First-principles data

Crystal  Functional  Current weighted mean free path at 300 K [nm]  Currents spin polarisation towards the majority [%]
face-centered cubic nickel  PBEsol  71  74